First-principles data

Compound	Symmetry	Case	Theory	Remark	Isotope shift of the harmonic wavenumber (D in place of the defect's H) [cm-1]	Harmonic H/D wavenumber ratio (D in place of the defect's H)
zinc-blende GaP	F-43m	N on P's site next to interstitial H, charge -1, C2v symmetry, local vibrational mode: the highest of 6, an asymmetric Ga-H-Ga stretch	r2SCAN meta-GGA	the cell may be too small	-385.1	1.408